At the TASK level, ZrPtGe (Pnma) (+1% biaxial strain in the (001) plane, other dimensions held) shows a density of states within about 0.4 eV of the Fermi level of 0.201 states/eV per atom. According to DFT (PBEsol), Ni₂CoSi₄ (#166) has a volume of 13 Å³/atom.